DFT results

crystal; symmetry; functional; result
Cu2BaP2Se6; #2; r2SCAN+rVV10; "modulus of rigidity 12.2 GPa; Young's modulus 32.1 GPa; Poisson coefficient 0.31; calculated density 4.69 g/cc; hydrostatic bulk modulus 25.5 GPa; A^U 5.8"
Sn3GaAg; #12; r2SCAN; "interband part of Im ε(ω) at a photon energy of 0.5 eV 104; interband part of Im ε(ω) at a photon energy of 0.75 eV 81; interband part of Im ε(ω) at a photon energy of 1 eV 71; interband part of Im ε(ω) at a photon energy of 1.25 eV 54; interband part of Im ε(ω) at a photon energy of 1.5 eV 43; interband part of Im ε(ω) at a photon energy of 2 eV 27"
FeY6Ge2; #189; r2SCAN; formation energy from the elements -0.49 eV atom⁻¹
C14H10Cl2Cu2N4; #14; r2SCAN+rVV10; "average Bader volume of Cu 13.6 Å3; average Bader volume of C 10.2 Å3; average Bader volume of N 11.7 Å3; average Bader volume of H 6.2 Å3; average Bader volume of Cl 30.9 Å3"
SnNi2Hf2; #65; r2SCAN; "small-sphere absorption in water over the 400–700 nm range 13 μm²/μm³; small-sphere absorption in water over the 700–1350 nm range 5.9 μm²/μm³"
SnP3; #166; r2SCAN; "Sn-site V_zz -0.60 ×10²¹ V/m²; η_Q(Sn) 0.00; P-site V_zz 4.18 ×10²¹ V/m²; η_Q(P) 0.55"
Al6IrFe5; #65; r2SCAN; ρ × λ (worst axis) 33.9 ×10⁻¹⁶ Ω m²
CuTiHf; #107; r2SCAN; density of electronic states at ε_F 0.49 per eV per atom
ordered Ba1.5Ca0.5Sn; #72; r2SCAN; electron effective mass 0.22 mₑ
IrYAs; #109; r2SCAN; "450 nm reflectance 41 %; 550 nm reflectance 49 %; 633 nm reflectance 46 %; 650 nm reflectance 47 %"
tau-boride Co21Ta2B6; -; r2SCAN; formation energy from the elements -0.20 eV atom⁻¹
C7H7ClN2; #2; r2SCAN+rVV10; "minimum hydrogen–nitrogen bond distance d_min 1.03 Å; minimum carbon–hydrogen bond distance d_min 1.08 Å; minimum carbon–nitrogen bond distance d_min 1.16 Å; NN C–C separation 1.38 Å; minimum hydrogen–chlorine bond distance d_min 2.07 Å"
Cs2HgBr4; Pnma; r2SCAN+rVV10; "minimum mercury–bromine bond distance d_min 2.60 Å; minimum cesium–bromine bond distance d_min 3.60 Å"
IrNb2Si2; #127; r2SCAN; "450 nm reflectance 50 %; 550 nm reflectance 50 %; 633 nm reflectance 49 %; 650 nm reflectance 49 %"
Sn3Pd4RhSr2; #115; r2SCAN; calculated density 8.01 g/cc
BaCr2S4; Pmmn; r2SCAN; "Ba 5p PDOS per atom integrated over occupied states 6.0; mean energy of the filled barium 5p states measured from the valence band edge -12.72 eV; Cr 3d PDOS per atom integrated over occupied states 4.7; mean energy of the filled chromium 3d states measured from the valence band edge -1.88 eV; S 3p PDOS per atom integrated over occupied states 4.9; mean energy of the filled sulfur 3p states measured from the valence band edge -2.52 eV"
C9H12N2O3S; P-1; r2SCAN+rVV10; "m_h* (2° from b) 4.3 mₑ; m_h* (2° from a*) 49 mₑ"
Mo2CuSbO8; #15; r2SCAN + SOC; r2SCAN E_g w/ SOC 0.74 eV
C8H8Cl2N4; #2; r2SCAN+rVV10 shifted to the HSE06 gap; "zero-frequency electronic refractive index 1.80; optical permittivity ε_opt 3.24; real refractive index (589 nm) 1.85; optical anisotropy Δn in the long-wavelength limit 0.393; birefringence Δn at 589 nm 0.448; Abbe no. 22"
FeLaO3; #99; r2SCAN+U; "minimum iron–oxygen bond distance d_min 1.94 Å; minimum lanthanum–oxygen bond distance d_min 2.63 Å"
CoMgY2; #123; r2SCAN; "Y 4d partial density of states at the Fermi level per eV per Y atom 0.43; Co 3d partial density of states at the Fermi level per eV per Co atom 0.080"
Al2Cu3Pt4; #164; r2SCAN; ρ × λ (worst axis) 27.4 ×10⁻¹⁶ Ω m²
ordered Rb1.5K0.5LiBi; #156; HSE06; "calculated smallest direct band-gap energy E_g,dir 0.56 eV; bandgap calculated with spin–orbit coupling (SOC) 0.00 eV"
Ag3Pd12Ge; #123; r2SCAN; "Pd 4d partial density of states at the Fermi level per eV per Pd atom 1.15; Ag 4d partial density of states at the Fermi level per eV per Ag atom 0.11; Ge 4s partial density of states at the Fermi level per eV per Ge atom 0.22; Ge 4p partial density of states at the Fermi level per eV per Ge atom 0.31"
MgAgAu2; Pmmn; r2SCAN; "Ag 4d PDOS per atom integrated over occupied states 9.9; Ag 4d-band center vs. E_F (occupied states) -4.97 eV; Au 5d PDOS per atom integrated over occupied states 9.8; Au 5d-band center vs. E_F (occupied states) -4.70 eV"
In3Ag2RhMg3; #189; r2SCAN; cell volume per atom 19.4 Å³ per atom
La3Mg2Pt2AuIn; Amm2; r2SCAN; "spectral width of the indefinite-permittivity range 0.00 eV; ⟨ε_2^inter⟩ (800–2500 nm) 37"
Fe2MgCl8; #12; r2SCAN+U+rVV10; effective electron mass in the c direction 8.8 mₑ
AlZnMgY; #216; r2SCAN; "Y 4d PDOS per atom integrated over occupied states 2.8; Y 4d-band center vs. E_F (occupied states) -2.52 eV; Zn 3d PDOS per atom integrated over occupied states 10; Zn 3d-band center vs. E_F (occupied states) -7.78 eV; Al 3p PDOS per atom integrated over occupied states 2.9; Al 3p-band center vs. E_F (occupied states) -2.58 eV"
MgRh2Cu; P4/mmm; r2SCAN; density of electronic states at ε_F 0.71 per eV per atom
ThCuNaTe3; #63; r2SCAN+rVV10; "minimum copper–tellurium bond distance d_min 2.63 Å; minimum thorium–tellurium bond distance d_min 3.11 Å; minimum sodium–tellurium bond distance d_min 3.29 Å"
Mn2CaAs2; #164; r2SCAN shifted to the HSE06 gap; "calculated excess of the optical onset over the energy gap 1.15 eV; threshold energy for direct absorption of 10 per micrometer 2.45 eV; 589 nm absorption coefficient due to k-conserving transitions 0.00 per μm; limiting efficiency of a 0.5-micrometre-thick solar cell based on the direct absorption spectrum 7.1 %"